{"formula": "L1₁-ordered PtCu", "xc": "AM05", "DOS near E_F (about ±0.2 eV) [states/eV per atom]": 0.452, "Fermi-surface average of v_F [10⁵ m/s]": 7.123}
{"formula": "NaHg", "sg": "Cmcm", "case": "(001) facet, 8.0 Å film", "xc": "PBEsol+D3(BJ)", "DOS near E_F (about ±0.2 eV) [states/eV per atom]": 0.389}
{"formula": "Al2Cu", "sg": "P2/m", "case": "(001) surface, 13.2 Å film", "xc": "LDA", "DOS near E_F (about ±0.2 eV) [states/eV per atom]": 0.361}
{"formula": "Ta₂NbCN₂", "sg": "Amm2", "case": "(010) facet, 9.2 Å film", "xc": "PBEsol", "DOS near E_F (about ±0.2 eV) [states/eV per atom]": 0.502}
{"formula": "BeSnAs₂", "sg": "R3m", "case": "(112̄0) facet, 5.9 Å film", "xc": "PBE", "remark": "doubtful", "DOS near E_F (about ±0.2 eV) [states/eV per atom]": 0.219}
{"formula": "NiGe", "case": "slab cut parallel to the (001) plane, about 12 Å thick, with Si for the outermost Ge", "xc": "LDA", "DOS near E_F (about ±0.2 eV) [states/eV per atom]": 0.425}
{"formula": "CoCu₃", "sg": "R3̄m", "case": "(112̄0) facet, 7.5 Å film", "xc": "PBEsol", "DOS near E_F (about ±0.2 eV) [states/eV per atom]": 0.733, "spin polarisation near the Fermi level [%]": -45.25, "maximum local spin moment [μ_B]": 1.763}
{"formula": "Ir₂P", "case": "slab cut parallel to the (111) plane, about 10 Å thick, with Co for the outermost Ir", "xc": "PBE", "DOS near E_F (about ±0.2 eV) [states/eV per atom]": 0.910, "spin polarisation near the Fermi level [%]": -64.42, "maximum local spin moment [μ_B]": 1.149}
{"formula": "LaBi₂", "sg": "Cmce", "case": "(110) facet, 4.6 Å film", "xc": "PBEsol", "remark": "doubtful", "DOS near E_F (about ±0.2 eV) [states/eV per atom]": 0.269}
{"formula": "Cu₂InAl₃", "sg": "Fmm2", "xc": "PBE", "DOS near E_F (about ±0.2 eV) [states/eV per atom]": 0.346}
{"formula": "L12 MgAg3", "sg": "Pm-3m", "xc": "LDA", "DOS near E_F (about ±0.2 eV) [states/eV per atom]": 0.285, "Fermi-surface average of v_F [10⁵ m/s]": 12.28}
{"formula": "NiZnAl₄", "sg": "I422", "xc": "r²SCAN+rVV10", "DOS near E_F (about ±0.2 eV) [states/eV per atom]": 0.330}
{"formula": "L12 Pt₃Zn", "case": "(111) facet, 6.7 Å film", "xc": "PBE", "DOS near E_F (about ±0.2 eV) [states/eV per atom]": 0.972}
{"formula": "η-Hf3N2", "sg": "R-3m", "case": "(11-20) surface, 9.6 Å film", "xc": "rev-vdW-DF2", "DOS near E_F (about ±0.2 eV) [states/eV per atom]": 0.473}
{"formula": "MoN", "sg": "P63/mmc", "case": "(10-10) surface, 9.8 Å film", "xc": "r2SCAN", "DOS near E_F (about ±0.2 eV) [states/eV per atom]": 0.461}
{"formula": "Co", "case": "slab cut parallel to the (111) plane, about 8 Å thick, with Ru for the outermost Co", "xc": "PBEsol", "DOS near E_F (about ±0.2 eV) [states/eV per atom]": 1.534, "spin polarisation near the Fermi level [%]": -8.32, "maximum local spin moment [μ_B]": 1.121}
{"formula": "TaSiAs", "sg": "P4/nmm", "case": "(100) surface, 8.8 Å film", "xc": "LDA", "DOS near E_F (about ±0.2 eV) [states/eV per atom]": 0.513}
{"formula": "MoCrB2", "sg": "I41md", "case": "(110) surface, 6.4 Å film", "xc": "PBE", "remark": "doubtful", "DOS near E_F (about ±0.2 eV) [states/eV per atom]": 0.610}
{"formula": "Ni₂GeSi", "case": "slab cut parallel to the (100) plane, about 9 Å thick", "xc": "r2SCAN", "DOS near E_F (about ±0.2 eV) [states/eV per atom]": 0.321}
{"formula": "NbSeTe", "sg": "P3̄m1", "xc": "PBE+D3(BJ)", "DOS near E_F (about ±0.2 eV) [states/eV per atom]": 0.994}
{"formula": "LaNiBP", "sg": "P4/nmm", "case": "(100) facet, 6.0 Å film", "xc": "r2SCAN", "DOS near E_F (about ±0.2 eV) [states/eV per atom]": 0.529}
{"formula": "MnZn", "sg": "Pm3̄m", "case": "(110) facet, 6.2 Å film", "xc": "WC", "DOS near E_F (about ±0.2 eV) [states/eV per atom]": 0.873, "spin polarisation near the Fermi level [%]": -56.33, "maximum local spin moment [μ_B]": 3.298}
{"formula": "WC-type NbN", "xc": "revPBE", "DOS near E_F (about ±0.2 eV) [states/eV per atom]": 0.117}
{"formula": "CoNi3Si4", "case": "(100) film, about 8 Å thick (on the ordered crystal's own axes)", "xc": "LDA", "DOS near E_F (about ±0.2 eV) [states/eV per atom]": 0.475}
{"formula": "Co₂Pd", "sg": "Immm", "case": "(100) facet, 6.5 Å film", "xc": "PBEsol", "DOS near E_F (about ±0.2 eV) [states/eV per atom]": 1.065, "spin polarisation near the Fermi level [%]": -70.69, "maximum local spin moment [μ_B]": 1.980}
{"formula": "Ag₂Cu₂Al", "sg": "R3m", "case": "(112̄0) facet, 5.6 Å film", "xc": "r2SCAN", "remark": "doubtful", "DOS near E_F (about ±0.2 eV) [states/eV per atom]": 0.362}
{"formula": "Ga2TeSe", "sg": "R-3m", "xc": "PBE+D3(BJ)", "DOS near E_F (about ±0.2 eV) [states/eV per atom]": 0.397, "Fermi-surface average of v_F [10⁵ m/s]": 9.639}
{"formula": "VO₂(R)", "case": "(100) facet, 11.3 Å film", "xc": "PBE", "DOS near E_F (about ±0.2 eV) [states/eV per atom]": 0.428, "spin polarisation near the Fermi level [%]": 98.14, "maximum local spin moment [μ_B]": 1.263}
{"formula": "Fe₃Ni₂", "case": "slab cut parallel to the (110) plane, about 8 Å thick ({321} on the underlying cubic axes)", "xc": "PBE", "DOS near E_F (about ±0.2 eV) [states/eV per atom]": 1.078, "spin polarisation near the Fermi level [%]": -66.43, "maximum local spin moment [μ_B]": 2.818}
{"formula": "HfTiTaN₃", "sg": "P3m1", "case": "(112̄0) facet, 4.6 Å film", "xc": "PBE", "DOS near E_F (about ±0.2 eV) [states/eV per atom]": 0.562}
{"formula": "ZrSeTe", "sg": "P3m1", "xc": "vdW-DF-C09", "DOS near E_F (about ±0.2 eV) [states/eV per atom]": 0.225, "Fermi-surface average of v_F [10⁵ m/s]": 4.017}
{"formula": "Fe", "sg": "Fm3̄m", "case": "(111) facet, 9.8 Å film", "xc": "PBE", "remark": "doubtful", "DOS near E_F (about ±0.2 eV) [states/eV per atom]": 1.528, "spin polarisation near the Fermi level [%]": 15.62, "maximum local spin moment [μ_B]": 1.200}